crystal	space group	system	theory	remark	result
GaAlO3	R-3	-	r²SCAN	-	crystallographic density D_x 5.30 g/cc; formation energy ΔE_cp relative to the most competing phases 13 meV atom⁻¹; cohesive energy of the solid 5.68 eV per atom
Mg4NiO5	R-3m	temperature: 300	r2SCAN+U	-	four-phonon scattering fraction for heat-carrying modes at 300 K from the Boltzmann transport equation with r2SCAN+U 8.0 %; thermal-conductivity-weighted median phonon mean free path Λ_50 at 300 K (Boltzmann transport, r2SCAN with Hubbard U) 18.1 nm; gain in phonon thermal conductivity at 300 K with a single isotope per element (r2SCAN with a Hubbard U) 9.1 %
Na4Cu2TiSnO8	P-1	-	r2SCAN+U	-	bulk modulus 108 GPa
ordered Cd0.25Zn0.75Te	I-42m	carriers: electrons	PBEsol, with the gap widened to HSE06's	-	ε_∞ (scissor-corrected to the HSE06 gap) 7.5; total (electronic + ionic) dielectric constant with the gap shifted to that of HSE06 10.3
Bi3V3O11	R-3	-	r²SCAN	-	formation energy from the elements -2.04 eV per atom
Mg2InSbTe2	R3m	-	r2SCAN+rVV10	-	formation energy from the elements -0.66 eV per atom
Ag2CdSiO4	I-4	-	HSE06	-	computed smallest valence-to-conduction band separation at the same k-point 2.22 eV
GaO(NO3)	Pca21	-	HSE06	-	computed band gap E_g 4.83 eV
ZnGa2GeN4	I-42m	-	r2SCAN+rVV10	-	shear modulus of elasticity 107 GPa; modulus of elasticity 273 GPa
BaZrTe3	Pnma	temperature: 600, bands: hse06, carriers: electrons, doping: 19	perturbation theory (r2SCAN)	-	electronic contribution to the dielectric constant as entered in AMSET 15.7
Hf2CBr2	P-3m1	-	r2SCAN+D4	-	crystallographic density D_x 8.91 g/cc; formation energy ΔE_cp relative to the most competing phases -51 meV atom⁻¹; density of states at the Fermi level 0.18 per eV per atom
ordered Ta0.5Nb0.5	Pm-3m	-	r²SCAN	-	ratio of the second-largest to the largest principal plasma energy 1; fraction of incident solar radiation absorbed by a flat surface 32 %; visible light transmittance of a film 10 nm thick 34 %; LSPR quality factor −ε′/ε″ (λ = 633 nm) 0.30; power reflection coefficient at 633 nm 50 %; reflectance contrast between polarisations at 633 nm 0 points
Cu(CO)(PF6)	P213	-	r2SCAN+U+rVV10	-	magnetic moment 0.00 Bohr magnetons per atom
rhombohedral LaNiO3	-	-	r²SCAN	-	maximum local magnetic moment 0.98 μ_B; saturation magnetisation μ_0M_s 0.21 T; magnitude of the spin polarisation P at the Fermi energy 100 %; energy by which FM order is favored over the best competing order 12 meV per magnetic atom
nickelic oxide	R-3c	-	r2SCAN+U	-	maximum local magnetic moment 1.17 μ_B; saturation magnetisation μ_0M_s 0.51 T; magnitude of the spin polarisation P at the Fermi energy 100 %; energy by which FM order is favored over the best competing order 36 meV per magnetic atom
Ba7O6	R-3	-	r2SCAN+rVV10	-	crystallographic density D_x 5.90 g/cc; cohesive energy of the solid 5.09 eV per atom; density of states at the Fermi level 0.235 per eV per atom
CuPdO2	I4122	temperature: 300	Boltzmann equation in the hybrid HSE06	without scattering by spins	directionally averaged HSE06 κ_L at 300 K 75.8 W/m·K; lattice thermal conductivity along the least conductive direction at 300 K (BTE, HSE06) 71.92 W/m·K; κ_ph anisotropy ratio (max/min, 300 K, HSE06-BTE) 1.08
MgAl2SiP4	Cm	-	r²SCAN	-	average volume per atom 20.7 A^3/atom
Co2PtAl3	P-3m1	(01-11)-oriented surface	r²SCAN	-	surface energy σ 2.12 J/m²
In2ThO4	P4/mmm	-	HSE06	-	computed smallest valence-to-conduction band separation at the same k-point 2.42 eV; computed band gap with SOC 2.31 eV
W3MoAl4B4	Pmm2	gap: HSE06	Meep, on r2SCAN	-	mask-induced best-focus difference between two pitches 6.2 nm; dense-line contrast of the mask 92.7 %
K3TlZn2Si2Te8	P222	-	HSE06	-	formation energy from the elements -0.63 eV per atom
BiMnAuO5	Pbam	-	r2SCAN+U	-	maximum local magnetic moment 2.52 μ_B; saturation magnetisation μ_0M_s 0.00 T; energy by which FM order is favored over the best competing order -1 meV per magnetic atom
AgSi2As3	Cmc21	-	HSE06+D3, of the electrons alone, at long wavelengths	-	refractive index 3.493; double refraction 0.189
Zr2Al5Si	P-4m2	-	r²SCAN	-	magnetic moment 0.00 Bohr magnetons per atom
La2HPO2	Cm	-	r2SCAN+D4 with the gap of HSE06, with independent particles	-	extinction coefficient κ of the film at a wavelength of 193 nm 1.15; 193 nm refractive index (RI) of the film 2.74
SrSiTeO6	P312	-	r²SCAN	-	crystallographic density D_x 4.89 g/cc; formation energy ΔE_cp relative to the most competing phases 7 meV atom⁻¹; cohesive energy of the solid 5.16 eV per atom
Cs2SrCdBiAs	Pmc21	-	r2SCAN+rVV10	-	average volume per atom 35.5 A^3/atom
Hf5Al6C9	P-3m1	-	r²SCAN	-	average volume per atom 11.8 A^3/atom
Pd2AuCd	P4/mmm	-	r²SCAN	-	intrinsic resistivity at 300 K 2.7 uOhm cm
CuIn4N4	P-6m2	-	r²SCAN	the magnetic order is undecided	maximum local magnetic moment 0.18 μ_B; saturation magnetisation μ_0M_s 0.08 T; magnitude of the spin polarisation P at the Fermi energy 60 %; energy by which FM order is favored over the best competing order -1 meV per magnetic atom
Pd5Ag3Au4	P-4m2	pair: Ag Au	a learned potential, in random cells that it relaxed and DFT didn't	-	chemical ordering energy from an ML potential on its own optimized structures, without DFT reoptimization 7 meV atom⁻¹